## solid HfF4 (C2/c), etch reaction HfF4(s) + 3 Htfac(g) → HfF(tfac)3(g) + 3 HF(g) (tfac = trifluoroacetylacetonate)
rev-vdW-DF2//r2SCAN+rVV10 results
remark: only r2SCAN+rVV10 has a lab check's verdict
overall ΔE per removed atom: 1.85 eV

## fluorine-terminated m-ZrO2(-111) with a F surface density of 18.0 nm⁻², reaction Zr* + 4 F* + 2 Zn(C2H5)2(g) → Zr vacancy + ZrF2(C2H5)2(g) + 2 ZnF(C2H5)(g) at a top Zr atom (originally bonded to 6 F; already out on the surface, 6.4 Å from its lattice site), rebuilt surface structure, A_cell = 1.33 nm²
rev-vdW-DF2//r2SCAN+rVV10 results
remark: r2SCAN+rVV10 missed its lab check on which materials etch; the surface has many rebuilt forms, and lower ones may exist; the surface is metastable, as it has a lower form
overall ΔE per removed atom: 4.38 eV

## solid CdF2 (Fm-3m), etch reaction CdF2(s) + H2(g) → CdHF(g) + HF(g)
r2SCAN+rVV10 results
overall ΔE per removed atom: 3.27 eV

## amorphous GaF3, reaction Ga* + 3 F* + 2 C2H6(g) → Ga vacancy + GaF(C2H5)2(g) + 2 HF(g) at a top Ga atom (originally bonded to 5 F), 1.39 nm² cell
ωB97M-V//r2SCAN+rVV10 results
remark: r2SCAN+rVV10 missed its lab check on which materials etch; one site of one small amorphous model
overall ΔE per removed atom: 4.61 eV